| Crystal | Space group | Method | Result |
|---|---|---|---|
| K2PdP2S6 | Pnma | r²SCAN+rVV10 | electrons per atom (filled shells, K 3p) 6.0; band centre from the valence band top (filled shells, K 3p) -13.21 eV; electrons per atom (filled shells, Pd 4d) 9.0; band centre from the valence band top (filled shells, Pd 4d) -2.73 eV; electrons per atom (filled shells, P 3p) 2.9; electrons per atom (filled shells, S 3p) 4.6 |
| WPt6Au | P4/mmm | r2SCAN | electrons per atom (filled shells, W 5d) 4.7; band centre from the Fermi level (filled shells, W 5d) -4.18 eV; electrons per atom (filled shells, Pt 5d) 8.9; band centre from the Fermi level (filled shells, Pt 5d) -3.68 eV; electrons per atom (filled shells, Au 5d) 9.7; band centre from the Fermi level (filled shells, Au 5d) -4.30 eV |
| Tl3NdPm2S6 | C2/m | r²SCAN+rVV10 | electrons per atom (filled shells, Tl 6s) 1.9; band centre from the valence band top (filled shells, Tl 6s) -4.48 eV; electrons per atom (filled shells, Tl 6p) 0.9; electrons per atom (filled shells, Nd 5d) 1.8; electrons per atom (filled shells, Pm 5d) 1.8; electrons per atom (filled shells, S 3p) 4.7 |
| ZrTi2CuN | P4/mmm | r2SCAN | electrons per atom (filled shells, N 2p) 4.1; band centre from the Fermi level (filled shells, N 2p) -5.36 eV |
| SrPtBi | Pnma | r²SCAN+rVV10 | electrons per atom (filled shells, Pt 5d) 9.3; band centre from the Fermi level (filled shells, Pt 5d) -2.89 eV; electrons per atom (filled shells, Bi 6s) 1.8; band centre from the Fermi level (filled shells, Bi 6s) -11.29 eV; electrons per atom (filled shells, Bi 6p) 3.8; band centre from the Fermi level (filled shells, Bi 6p) -3.02 eV |
| La2Pd6SiB | R-3m | r2SCAN | electrons per atom (filled shells, La 5d) 1.9; band centre from the Fermi level (filled shells, La 5d) -2.91 eV; electrons per atom (filled shells, La 4f) 0.2; band centre from the Fermi level (filled shells, La 4f) -2.60 eV; electrons per atom (filled shells, Pd 4d) 9.2; band centre from the Fermi level (filled shells, Pd 4d) -3.52 eV |
| MnRhTaO6 | P4_2nm | r²SCAN+U | electrons per atom (filled shells, Mn 3d) 4.8; band centre from the valence band top (filled shells, Mn 3d) -4.99 eV; electrons per atom (filled shells, Rh 4d) 7.2; band centre from the valence band top (filled shells, Rh 4d) -2.57 eV; electrons per atom (filled shells, Ta 5d) 2.3; band centre from the valence band top (filled shells, Ta 5d) -5.18 eV |
| FePd3 | Imm2 | r2SCAN | electrons per atom (filled shells, Fe 3d) 6.4; band centre from the Fermi level (filled shells, Fe 3d) -3.91 eV; electrons per atom (filled shells, Pd 4d) 9.3; band centre from the Fermi level (filled shells, Pd 4d) -2.92 eV |
| HgRhPuO6 | P-31c | r2SCAN | electrons per atom (filled shells, Pu 5f) 4.8; band centre from the valence band top (filled shells, Pu 5f) -2.61 eV; electrons per atom (filled shells, O 2p) 4.6; band centre from the valence band top (filled shells, O 2p) -3.82 eV |
| Ag4Br2Cl2F | C2/m | r²SCAN+rVV10 | electrons per atom (filled shells, F 2p) 5.7; band centre from the Fermi level (filled shells, F 2p) -3.71 eV |
| ordered MnGa0.5Al0.5 | Pmmm | r2SCAN | electrons per atom (filled shells, Mn 3d) 5.8; band centre from the Fermi level (filled shells, Mn 3d) -2.47 eV; electrons per atom (filled shells, Ga 4s) 1.1; band centre from the Fermi level (filled shells, Ga 4s) -7.24 eV; electrons per atom (filled shells, Ga 4p) 2.6; band centre from the Fermi level (filled shells, Ga 4p) -3.78 eV |
| MgPd2In3 | Cmcm | r2SCAN | electrons per atom (filled shells, Pd 4d) 9.4; band centre from the Fermi level (filled shells, Pd 4d) -3.46 eV; electrons per atom (filled shells, In 5s) 1.1; band centre from the Fermi level (filled shells, In 5s) -5.88 eV; electrons per atom (filled shells, In 5p) 2.1; band centre from the Fermi level (filled shells, In 5p) -3.12 eV |
| AuGeTeO6 | C2/c | r2SCAN | electrons per atom (filled shells, Au 5d) 9.2; band centre from the valence band top (filled shells, Au 5d) -2.70 eV; electrons per atom (filled shells, Ge 4s) 0.6; band centre from the valence band top (filled shells, Ge 4s) -9.03 eV; electrons per atom (filled shells, Ge 4p) 0.9; band centre from the valence band top (filled shells, Ge 4p) -5.96 eV |
| Rb2Ca2SbP | P4mm | r²SCAN+rVV10 | electrons per atom (filled shells, Rb 4p) 6.0; band centre from the valence band top (filled shells, Rb 4p) -11.63 eV; electrons per atom (filled shells, Sb 5s) 1.8; band centre from the valence band top (filled shells, Sb 5s) -7.41 eV; electrons per atom (filled shells, Sb 5p) 4.9; band centre from the valence band top (filled shells, Sb 5p) -0.46 eV |
| Y2NiPdGa4 | Amm2 | r2SCAN | electrons per atom (filled shells, Ga 4s) 1.1; band centre from the Fermi level (filled shells, Ga 4s) -6.64 eV; electrons per atom (filled shells, Ga 4p) 2.3; band centre from the Fermi level (filled shells, Ga 4p) -2.85 eV |
| C15H15ClCuN3 | Cmc2_1 | r²SCAN+rVV10 | electrons per atom (filled shells, N 2p) 3.2; band centre from the valence band top (filled shells, N 2p) -5.37 eV; electrons per atom (filled shells, H 1s) 0.6; band centre from the valence band top (filled shells, H 1s) -6.74 eV; electrons per atom (filled shells, Cu 3d) 9.7; band centre from the valence band top (filled shells, Cu 3d) -0.60 eV |
| LaSb5O12 | R-3m | r2SCAN | electrons per atom (filled shells, La 5d) 1.0; band centre from the valence band top (filled shells, La 5d) -2.49 eV; electrons per atom (filled shells, La 4f) 0.2; band centre from the valence band top (filled shells, La 4f) -1.60 eV; electrons per atom (filled shells, Sb 5s) 1.0; band centre from the valence band top (filled shells, Sb 5s) -6.39 eV |
| Mg3ZrRh3 | Cmmm | r2SCAN | electrons per atom (filled shells, Zr 4d) 3.0; band centre from the Fermi level (filled shells, Zr 4d) -2.82 eV; electrons per atom (filled shells, Rh 4d) 8.7; band centre from the Fermi level (filled shells, Rh 4d) -2.52 eV |
| Hf2InC | R3m | r2SCAN | electrons per atom (filled shells, C 2p) 3.3; band centre from the Fermi level (filled shells, C 2p) -3.69 eV |
| cubic ZrH2 | - | r2SCAN | electrons per atom (filled shells, Zr 4d) 3.1; band centre from the Fermi level (filled shells, Zr 4d) -3.34 eV; electrons per atom (filled shells, H 1s) 1.1; band centre from the Fermi level (filled shells, H 1s) -6.39 eV |
| Y2AuGa3 | P3m1 | r2SCAN | electrons per atom (filled shells, Y 4d) 2.1; band centre from the Fermi level (filled shells, Y 4d) -2.70 eV; electrons per atom (filled shells, Au 5d) 9.5; band centre from the Fermi level (filled shells, Au 5d) -5.32 eV; electrons per atom (filled shells, Ga 4s) 1.1; band centre from the Fermi level (filled shells, Ga 4s) -6.97 eV |
| MgNiTiO(PO4)2 | Pnma | r²SCAN+U | electrons per atom (filled shells, O 2p) 5.1; band centre from the valence band top (filled shells, O 2p) -3.13 eV |
| Ba4Mg3Ga2 | C2/m | r2SCAN | electrons per atom (filled shells, Ba 5p) 6.0; band centre from the Fermi level (filled shells, Ba 5p) -14.23 eV; electrons per atom (filled shells, Ga 4s) 1.7; band centre from the Fermi level (filled shells, Ga 4s) -5.71 eV; electrons per atom (filled shells, Ga 4p) 3.4; band centre from the Fermi level (filled shells, Ga 4p) -1.34 eV |
| Cs3PuO4(OH)2·H2O | P21/c | r²SCAN+U | electrons per atom (filled shells, O 2p) 4.7; band centre from the valence band top (filled shells, O 2p) -2.09 eV; electrons per atom (filled shells, H 1s) 0.3; band centre from the valence band top (filled shells, H 1s) -5.80 eV |
| C13H10Ag3As2NO5 | P-1 | r²SCAN+rVV10 | electrons per atom (filled shells, Ag 4d) 9.8; band centre from the valence band top (filled shells, Ag 4d) -2.33 eV; electrons per atom (filled shells, C 2p) 2.9; band centre from the valence band top (filled shells, C 2p) -5.25 eV; electrons per atom (filled shells, As 4s) 0.7; band centre from the valence band top (filled shells, As 4s) -10.46 eV |
| C6H15Cu6NS5 | P-1 | r²SCAN+rVV10 | electrons per atom (filled shells, N 2p) 3.8; band centre from the valence band top (filled shells, N 2p) -4.95 eV; electrons per atom (filled shells, H 1s) 0.6; band centre from the valence band top (filled shells, H 1s) -6.20 eV; electrons per atom (filled shells, Cu 3d) 9.7; band centre from the valence band top (filled shells, Cu 3d) -2.01 eV |
| Sn4Bi | R-3m | r²SCAN+rVV10 | electrons per atom (filled shells, Sn 5s) 1.7; band centre from the Fermi level (filled shells, Sn 5s) -6.51 eV; electrons per atom (filled shells, Sn 5p) 2.2; band centre from the Fermi level (filled shells, Sn 5p) -3.44 eV; electrons per atom (filled shells, Bi 6s) 1.9; band centre from the Fermi level (filled shells, Bi 6s) -10.92 eV |
| MgHf6Zr | Amm2 | r2SCAN | electrons per atom (filled shells, Hf 5d) 3.1; band centre from the Fermi level (filled shells, Hf 5d) -1.50 eV; electrons per atom (filled shells, Zr 4d) 3.2; band centre from the Fermi level (filled shells, Zr 4d) -1.42 eV |
| TiVCrFe | P4mm | r2SCAN | electrons per atom (filled shells, Ti 3d) 2.9; band centre from the Fermi level (filled shells, Ti 3d) -1.70 eV; electrons per atom (filled shells, V 3d) 3.9; band centre from the Fermi level (filled shells, V 3d) -1.94 eV; electrons per atom (filled shells, Cr 3d) 5.2; band centre from the Fermi level (filled shells, Cr 3d) -1.62 eV |
| C14H12N4O3 | P-1 | r²SCAN+rVV10 | electrons per atom (filled shells, N 2p) 3.2; band centre from the valence band top (filled shells, N 2p) -4.67 eV |
| MnFeSb | Pnma | r2SCAN | electrons per atom (filled shells, Mn 3d) 5.6; band centre from the Fermi level (filled shells, Mn 3d) -3.33 eV; electrons per atom (filled shells, Fe 3d) 6.9; band centre from the Fermi level (filled shells, Fe 3d) -2.60 eV; electrons per atom (filled shells, Sb 5s) 1.7; band centre from the Fermi level (filled shells, Sb 5s) -10.35 eV |
| CaTaF7 | P2_1/m | r2SCAN | electrons per atom (filled shells, Ta 5d) 2.0; band centre from the valence band top (filled shells, Ta 5d) -3.78 eV; electrons per atom (filled shells, F 2p) 5.6; band centre from the valence band top (filled shells, F 2p) -1.98 eV |